Computed values

crystal; space group; method; volume [Å³ per atom]
ordered PbHf0.5Ti0.5S3; Pmm2, no. 25; DFT-PBE; 25.9